HISS run on 4H-SiC (P63mc), Cl_C-As_Si pair, on the hexagonal site of C and the hexagonal site of Si, net spin 1 μB at charge +1 and 0 μB at charge 0 (remark: depends on the cell's size; such values missed their lab check) finished: free-to-bound emission linewidth at 0 K (hole capture in charge state 0) = 0.52 eV